Computed values

We ran Meep, on r2SCAN on trigonal Hf6ON2 (#162) and found that its 365 nm extinction ratio as a wire-grid polarizer is 24.7 dB and its transmittance of the wire-grid polariser at a wavelength of 365 nm is 66 %.

When tetragonal BaVSi2O7 (#87) is calculated with Meep, on r2SCAN+U with the gap of HSE06, the 365 nm extinction ratio as a wire-grid polarizer is 0.0 dB and the transmittance of the wire-grid polariser at a wavelength of 365 nm is 96 %.

We ran r2SCAN meta-GGA on MnTi2O4 (Fd-3m) and found that its density is 4.56 g cm⁻³, its decomposition energy (negative if stable) is 38 meV atom⁻¹ and its cohesive energy is 6.23 eV per atom. Measurements on it find a density of 4.37 g/cm³ (spinel, pycnometry).

When orthorhombic RuSi2 (#64) is calculated with r2SCAN meta-GGA, the aa component of the lattice thermal conductivity tensor at 300 K (BTE with r2SCAN force constants) is 21.37 W/m·K, the b-axis κl at T = 300 K obtained by solving the BTE with the r²SCAN functional is 19.62 W/m·K, the c-axis lattice thermal conductivity at 300 K from the Boltzmann transport equation with r2SCAN is 18.77 W/m·K, the Λ at κ_cum/κL = 0.5 (r2SCAN phonon BTE, 300 K) is 65.1 nm, the isotropic average of the lattice thermal conductivity tensor at 300 K without isotopic disorder (phonon Boltzmann equation, r2SCAN meta-GGA) is 21.01 W/m·K and the r2SCAN BTE 4ph share of heat-carrying phonon scattering at T = 300 K is 2.0 %.

When CdGeO3 (C2/c) is calculated with r2SCAN+rVV10, the vertical energy gap from the conduction band edge to the next band up is 3.40 eV, the minimum energy spacing between the highest and second-highest valence bands near the band edge is 0.00 eV, the hole effective mass in the lightest direction is 2.03 m_e, the mh* along the heaviest direction is 4.60 m_e, the energy separation between the VBM and the opposite-spin valence band edge is 0.00 eV and the VB1–VB2 splitting at the VBM is 0.26 eV.

When the (20-1) surface plane of monoclinic Ru2O5 (#15) is calculated with r2SCAN meta-GGA, the specific surface energy is 1.1 J m⁻².

We ran HSE06 hybrid DFT on TlHPO3 (P21/c) and found that its calculated smallest direct gap is 4.38 eV.

We ran DD-RSH-CAM with spin-orbit coupling on rhombohedral YSc3S6 (#148) and found that its calculated bandgap energy is 3.4 eV.

We ran r2SCAN meta-GGA on Sc6Ir7Ga16 (Fm-3m) and found that its calculated bandgap energy is 0.0 eV.

When Ni2GeO4 (Fd-3m) is calculated with Meep, on r2SCAN+U with the gap of HSE06, the wire-grid polarization extinction ratio (PER) at 193 nm is 20.5 dB and the optical transmittance of the wire grid at a wavelength of 193 nm is 37 %.

When orthorhombic perovskite samarium orthoferrite is calculated with Boltzmann equation in r2SCAN+U, the wave-like tunneling fraction of the lattice thermal conductivity at 600 K from the Boltzmann transport equation with r2SCAN+U is 20.11 % and the r2SCAN+U BTE mode-averaged phonon linewidth normalized by frequency at 600 K is 5.32 %.

When orthorhombic BaInSb (#62) is calculated with r2SCAN+rVV10, the density is 5.73 g cm⁻³, the decomposition energy (negative if stable) is 0 meV atom⁻¹, the cohesive energy is 3.47 eV per atom and the DOS at EF is 0.08 per eV per atom.

We ran r2SCAN+rVV10 on the (001) surface plane of tetragonal AlSb2Te (#123) and found that its specific surface energy is 0.4 J m⁻².

When cubic Mg3MnSe4 (#215) is calculated with r2SCAN+rVV10, the formation energy per atom is -1.3 eV per atom.

When monoclinic Cu2ZnIn2S5 (#8) is calculated with HSE06 hybrid DFT, the calculated bandgap energy is 1.2 eV.

We ran r2SCAN meta-GGA on layered hexagonal MgMoN2 and found that its aa component of the lattice thermal conductivity tensor at 300 K (BTE with r2SCAN force constants) is 67.24 W/m·K, its b-axis κl at T = 300 K obtained by solving the BTE with the r²SCAN functional is 67.24 W/m·K, its c-axis lattice thermal conductivity at 300 K from the Boltzmann transport equation with r2SCAN is 30.48 W/m·K, its Λ at κ_cum/κL = 0.5 (r2SCAN phonon BTE, 300 K) is 84.3 nm, its isotropic average of the lattice thermal conductivity tensor at 300 K without isotopic disorder (phonon Boltzmann equation, r2SCAN meta-GGA) is 67.13 W/m·K and its r2SCAN BTE 4ph share of heat-carrying phonon scattering at T = 300 K is 1.7 %.

We ran r2SCAN+rVV10 on Zn2GeTe4 (I-42m) and found that its maximum acousto-optic figure of merit M2 for longitudinal waves is 155.90 10⁻¹⁵ s³/kg, its max. Brillouin FOM (n⁷p²/ρv) is 2946.5 10⁻⁹ m² s/kg, its pressure derivative of the average refractive index (dn/dP) is 46.90 10⁻³ per GPa and its largest stress-optical coefficient is 34.47 per TPa.

We ran r2SCAN meta-GGA on the (131) surface plane of orthorhombic MnCoB3 (#63) and found that its specific surface energy is 1.9 J m⁻².

We ran Meep, on r2SCAN on MnNiAs (P-62m) and found that its dense L/S contrast of the mask is 96.9 % and its reticle-induced offset in best focus between two pitches is 5.5 nm.

We ran revTPSS on L12 TaRh3 (Pm-3m) and found that its calculated bandgap energy is 0.0 eV.

When orthorhombic NaZnAs (#62) is calculated with AMSET (on r2SCAN's bands), the electron drift mobility in the photodiode is 1278.7 cm²/Vs and the hole drift mobility in the photodiode is 30.9 cm²/Vs.

When orthorhombic CaNdAl3O7 (#35) is calculated with r2SCAN meta-GGA, the r²SCAN fraction of the positive part of CTE(300 K) compensated by modes with γi < 0 is 2 %, the mean linear thermal expansion coefficient at 300 K within the full quasi-harmonic approximation (r2SCAN) is 7.8 ppm/K and the abs(mean αL(300–1000 K) − 5 × 10⁻⁶/K) by r²SCAN is 3.92 ppm/K.

We ran Boltzmann equation in r2SCAN, with Ba's mass set to 87.6 on orthorhombic Ba2La2O5 (#64) (temperature: 300, mass of: Ba, mass: 87.6) and found that its share of κ_lat due to interband phonon tunnelling at 300 K (r2SCAN, Boltzmann equation, mass substitution on one element) is 29.66 %, its four-phonon contribution to the total scattering rate of heat-carrying phonons at 300 K with one element's mass modified (BTE, r2SCAN) is 11.6 %, its phonon mean free path at 50% cumulative lattice thermal conductivity at 300 K (BTE, r2SCAN, one element's mass changed) is 6.5 nm, its lattice thermal conductivity along the a axis at 300 K from the Boltzmann transport equation in r2SCAN with the atomic mass of one element changed is 2.02 W/m·K, its b-axis lattice thermal conductivity at 300 K (BTE, r2SCAN) with the atomic mass of one element changed is 1.53 W/m·K and its r²SCAN Boltzmann transport lattice thermal conductivity κ_lat along c at 300 K with an artificial mass for one element is 1.86 W/m·K.

When tetragonal Cu2InGaTe4 (#82) is calculated with Boltzmann equation in r2SCAN, the wave-like tunneling fraction of the lattice thermal conductivity at 300 K from the Boltzmann transport equation with r2SCAN is 1.12 %, the ratio of largest to smallest principal lattice thermal conductivity at 300 K from the phonon Boltzmann equation at the r²SCAN level is 1.03, the lowest directional κL at 300 K (r2SCAN, phonon BTE) is 7.64 W/m·K, the mean fractional phonon linewidth at T = 300 K from r²SCAN Boltzmann transport calculations is 1.24 % and the average κL at 300 K (BTE, r2SCAN) is 7.82 W/m·K.

When orthorhombic scandium(III) sulfide (Sc2S3) (#70) is calculated with r2SCAN meta-GGA, the density is 2.89 g cm⁻³, the decomposition energy (negative if stable) is -126 meV atom⁻¹ and the cohesive energy is 5.58 eV per atom. Experimentally, it has a density of 2.91 g/cm³ (orthorhombic, 298 K) and a cohesive energy of 5.71 eV per atom (heats of formation).

We ran Boltzmann equation in r2SCAN on rhombohedral Sr2F5 (#160) (temperature: 300) and found that its mean fractional phonon linewidth at T = 300 K from r²SCAN Boltzmann transport calculations is 21.35 %.

We ran vdW-DF-cx on Bi2GeTe4 (R-3m) and found that its net spin moment is 0.0 μB per atom.

We ran PBE0 on orthorhombic bismuth metasilicate (#36) and found that its formation energy per atom is -1.8 eV per atom.

When the (0001) surface plane of rhombohedral Fe3ZnC (#166) is calculated with r2SCAN meta-GGA, the specific surface energy is 2.4 J m⁻².

When BaSrZnP2 (Cmc21) is calculated with r2SCAN+rVV10, the volume is 27 A^3/atom.

We ran r2SCAN meta-GGA on tetragonal ErNi4As2 (#136) and found that its density is 9.57 g cm⁻³, its decomposition energy (negative if stable) is -1 meV atom⁻¹ and its DOS at EF is 0.68 per eV per atom.

We ran r2SCAN+rVV10 on monoclinic Er7Au2Te2 (#12) and found that its formation energy per atom is -1.0 eV per atom.